Simulation summary

Q: What does PBEsol give for S diffusion along the Cu(111)/O-terminated α-quartz SiO2(0001) coincidence interface (coincidence-site match of 4:1 surface cells, θ = 0°, SiO2 strain 2.8%, 2.8%) (remark: the same calculation in r2SCAN missed its lab check; an idealized interface; may depend on the cell's width)?
A: The activation energy for migration of the S interstitial or interstitialcy along [-101] is 1.11 eV and the activation energy for migration of the S interstitial or interstitialcy along [1-21] is 1.18 eV.